diamond cubic Si in Fd-3m, Tc on Si's site, charge 0, spin 1/2, about D2d symmetry, nucleus: Tc with 4 Si at 2.37 Å, part of the defect and with the most spin
functional: HSE06
remark: transition-metal guests' couplings missed their lab check; the orbital term is left out, and may be large
principal ⁹⁹Tc hyperfine value (smallest in size): 23.9 MHz
principal ⁹⁹Tc hyperfine value (middle in size): -251 MHz
principal ⁹⁹Tc hyperfine value (largest in size): -251 MHz
core-polarization part of the isotropic ⁹⁹Tc hyperfine coupling: -70.2 MHz